r2SCAN predicts that GeLi2MgS2Se2 (No. 5) has a S–neighbour distance averaged over the 4 closest atoms of 2.410 Å and a Se–neighbour distance averaged over the 4 closest atoms of 2.504 Å. r2SCAN predicts that CdHg4S3Te2 (No. 8) has a S–neighbour distance averaged over the 4 closest atoms of 2.591 Å. PBEsol gives Cd2OS (No. 8) a S–neighbour distance averaged over the 4 closest atoms of 2.500 Å and an O–neighbour distance averaged over the 4 closest atoms of 2.239 Å. r2SCAN gives Hg3SSeTe2Zn (No. 38) a S–neighbour distance averaged over the 4 closest atoms of 2.591 Å.